{"formula": "covellite CuS", "sg": "P6_3/mmc", "case": "bromine-on-sulfur substitution (BrS) (4-fold site), 5.56% Br", "xc": "PBE+D3", "average DOS within approximately ±0.4 eV of the Fermi level [states/eV per atom]": 0.400}
{"formula": "La3Al11", "sg": "C2/m", "xc": "SCAN", "average DOS within approximately ±0.4 eV of the Fermi level [states/eV per atom]": 0.345}